Q: What does r²SCAN with HSE06 band edges give for a N-for-O substitution (N_{O}) in MgHf₂O₅ (space group Cmcm) (8f site at (0, 0.31, 0.07)) (remark: further charges may be stable)?
A: The emission width at 300 K (electron capture at charge 0) is 0.72 eV.